Simulation summary

formula, space group, experiment, method, result
Mn2Si3O8, P-4, -, DFT (r2SCAN), D_calc 3.02 g/cm3; ΔE vs. competing phases 40 meV per atom; crystal binding energy relative to isolated atoms 5.98 eV/atom
Si3PF, Cmc21, -, r2SCAN+rVV10, computed bandgap energy 1.13 eV
Be3Ni2B, P63/mmc, -, DFT (r2SCAN), volume per atom 7.8 Å^3/atom
silver fluoride, P63/mmc, "AgF (Fm-3m): density = 7.076 g/cm³ (293 K), cohesive energy = 571 kJ/mol, or 2.96 eV per atom (heats of formation)", DFT (r2SCAN), D_calc 7.43 g/cm3; crystal binding energy relative to isolated atoms 3.03 eV/atom